Calculated properties

LDA run on (10-10) PbCdCa surface (P-62m), 13.3 Å thick layer (remark: doubtful: it includes the strain energy of another functional's geometry) finished: surface formation energy = 0.99 J m⁻²
HSE06 run on LaTaN2O (Pbcm), (010) surface, 8.4 Å film finished: surface formation energy = 1.38 J m⁻²
LDA run on (010) Au2BaGeTe4 surface (I222), 15.9 Å thick layer (remark: doubtful: it includes the strain energy of another functional's geometry) finished: surface formation energy = 0.27 J m⁻²
PBEsol run on (11-20) Cu3Ni3Co surface (R3m), 6.2 Å thick layer finished: surface formation energy = 2.40 J m⁻²
r2SCAN run on (110) Pd5Sc4Y surface (P4/mmm), 4.7 Å thick layer finished: surface formation energy = 1.18 J m⁻²
r2SCAN+D3(BJ)+SOC run on (110) ZnCuAuRh surface (F-43m), 10.6 Å thick layer finished: surface formation energy = 2.01 J m⁻²
HISS run on (11-20) Al2NiTi surface (P3m1), 7.0 Å thick layer (remark: doubtful: it includes the strain energy of another functional's geometry) finished: surface formation energy = 1.39 J m⁻²
r2SCAN run on (010) Al2In3PSb4 surface (Cm), 8.8 Å thick layer finished: surface formation energy = 0.49 J m⁻²
PBEsol+D3 run on (100) ordered CdSe0.2Te0.8 surface (I-4m2), 9.1 Å thick layer (remark: doubtful: it includes the strain energy of another functional's geometry) finished: surface formation energy = 0.42 J m⁻²
HSE06 run on (110) Au3Pt surface (Pmmm), 11.6 Å thick layer (remark: doubtful: it includes the strain energy of another functional's geometry) finished: surface formation energy = 1.00 J m⁻²
N12 run on (100) Tl2RbF7 surface (Cmmm), 10.3 Å thick layer (remark: doubtful: it includes the strain energy of another functional's geometry) finished: surface formation energy = 0.20 J m⁻²
HSE06 run on RhPd5 (Cmmm), (100) surface, 7.7 Å film (remark: doubtful: it includes the strain energy of another functional's geometry) finished: surface formation energy = 1.66 J m⁻²
MACE-MPA-0 (machine-learned potential) run on (100) Ni2YSb2 surface (P4/nmm), 4.4 Å thick layer finished: surface formation energy = 0.66 J m⁻²
PBEsol run on Ba3Ca (P4/mmm), (110) surface, 16.9 Å film finished: surface formation energy = 0.39 J m⁻²
HISS run on (010) CuRh5Y6 surface (Cmmm), 21.5 Å thick layer (remark: doubtful: it includes the strain energy of another functional's geometry) finished: surface formation energy = 1.33 J m⁻²
HISS run on Sr2Ni4GeSi (P-3m1), (10-10) surface, 10.5 Å film (remark: doubtful: it includes the strain energy of another functional's geometry) finished: surface formation energy = 1.40 J m⁻²